DFT results

Compound & Symmetry & System & expt. & Functional & Remark & Result \\
\hline
aluminum-doped germanium grown at 700 °C with a dopant concentration of 10^20.02 cm⁻³ & - & - & - & HSE (25% exact exchange in Si, 33% in Ge) & - & thermal ionisation energy of the acceptor 0.00736 eV \\
Pa3O4N2Cl & R-3m, rhombohedral & - & - & PBE & - & volume per atom 14.9 A^3/atom \\
WS2–WSe2 alloy (10% WSe2) doped with Nb to 10^20.56 cm⁻³, grown at 1100 °C, anion share 0.77 and a hydrogen partial pressure of 10^−4 bar, with a post-growth anneal at 550 °C & - & - & - & HSE06 defect energies in mass action & hydrogen from H2 or its compound with the anion, whichever gives it the lower chemical potential; in holes, at the solubility limit & base-10 logarithm of the doping limit per cm³ 20.68 \\
SnSe (dopant: Na, doping density: 10^20.37/cm³, growth: 670 °C at anion share 1) & - & - & - & r²SCAN & - & decimal logarithm of the hole number density per cubic centimetre 20.49; thermal ionisation energy of the acceptor 0.00104 eV; log10 of the compensating charge density in cm⁻³ 16.5; dopant chemical potential relative to saturation -0.110 eV \\
TiSiS & P4/nmm & - & - & r2SCAN & - & crystal density 4.02 g/cm³; E_compound − E_competing phases 40 meV atom⁻¹; E_coh 5.17 eV atom⁻¹; D(EF) 0.22 per eV per atom \\
AlN: AlN with 1 C and 3 O added, and 1 Al and 2 N removed, in charge state −1, structure 72b102 & - & - & - & PBEsol & - & E_rel (start = 0) -1.38 eV \\
Li2Ac3Rh7 & R3m, rhombohedral & - & - & r2SCAN & - & magnetic moment 0.00 μB per atom \\
NV⁻ in (−1, 0, −1)%-strained diamond with a back-site germanium impurity & - & - & - & r²SCAN energies of spin-polarised determinants & - & singlet-minus-triplet energy difference 0.21 eV \\
thallium uranate & Cmce, orthorhombic & - & - & HSE06 & - & computed smallest valence-to-conduction band separation at the same k-point 3.31 eV \\
LaNi & Cmcm, orthorhombic & - & formation enthalpy = -49.6 kJ/mol, or -0.257 eV/atom (298 K, high temperature calorimetry) & PBE & - & E_f -0.32 eV atom⁻¹ \\
KTh2Si6 & P6/mmm & - & - & PBE & - & E_f -0.33 eV atom⁻¹ \\
TlBiO2 & P2/c, monoclinic & (010) facet & - & r²SCAN+rVV10 & - & CBM depth below vacuum (semi-local functional) 3.24 eV; semi-local DFT ionization potential (IP) 4.49 eV \\
TaO(AsO4) & P212121, orthorhombic & - & - & r2SCAN & - & computed band gap 4.20 eV \\
LuAlO3 & R3c & - & - & r2SCAN & - & optical dielectric constant calculated with r2SCAN 3.90 \\
KNbB2O6 & Cc, monoclinic & - & - & r2SCAN & - & volume per atom 13.3 A^3/atom \\
KOs2B2 & I4/mmm, tetragonal & - & - & r2SCAN & - & volume per atom 18.5 A^3/atom \\
21 µm of 3C-BN, doped to 2e15 cm⁻³ & - & - & - & PBE bands corrected to HSE06 with PBE electron-phonon scattering, in energy-diffusion and device equations & - & VBD 6750 V \\
TiPdPt2 & P4/nmm, tetragonal & (102) facet & - & r2SCAN & - & workfunction 4.45 eV \\
LaAuBi & P63/mmc & - & - & PBE & - & E_f -0.71 eV atom⁻¹ \\
HfO2: the (−111) surface of monoclinic HfO2 with 3 O and 2 H added, structure 8b98fa & - & - & - & PBEsol & - & E_rel (start = 0) -0.23 eV \\
Au/Ag(111) surface & - & - & - & RPBE & - & energy of the most favorable exchange with the second layer -0.07 eV; residual of OH from the linear scaling relationship (LSR) 0.09 eV; electrode potential for dissolution 1.54 V \\
CaIrInH6 & F-43m & - & - & PBEsol & - & crystal density 5.74 g/cm³; D(EF) 0.02 per eV per atom \\
InSe: monolayer InSe with 2 O and 1 H added, and 1 In and 1 Se removed, structure b2472d & - & - & - & PBEsol & - & E_rel (start = 0) -0.38 eV \\
ThRu & Pm-3m, cubic & - & - & PBE & - & volume per atom 22.4 A^3/atom \\
YbAuZn & Pnma, orthorhombic & - & - & r2SCAN & - & volume per atom 20.3 A^3/atom \\
ZrSe4I & Cmc21, orthorhombic & - & - & optB86b-vdW & - & E_f -0.62 eV atom⁻¹ \\
Zr7Te5 & C2/m, monoclinic & - & - & r²SCAN+rVV10 & - & magnetic moment 0.00 μB per atom \\
Ca2Pd6B & P4/mmm, tetragonal & - & - & r2SCAN & - & crystal density 8.36 g/cm³; E_compound − E_competing phases 64 meV atom⁻¹; E_coh 4.52 eV atom⁻¹; D(EF) 0.20 per eV per atom \\
4H-SiC cell with 4 extra C, 1 missing Si and net charge −2 (structure no. 948391) & - & - & - & PBEsol & - & E_rel (start = 0) -5.57 eV \\
BaTh3Si4 & Pmmn, orthorhombic & - & - & PBE & - & crystal density 7.09 g/cm³; E_compound − E_competing phases 25 meV atom⁻¹; E_coh 5.48 eV atom⁻¹; D(EF) 0.75 per eV per atom \\
V3WB4 & Amm2, orthorhombic & - & - & r2SCAN & - & E_f -0.82 eV atom⁻¹ \\
CsYS2 & R-3m, rhombohedral & - & - & r2SCAN & - & magnetic moment 0.00 μB per atom \\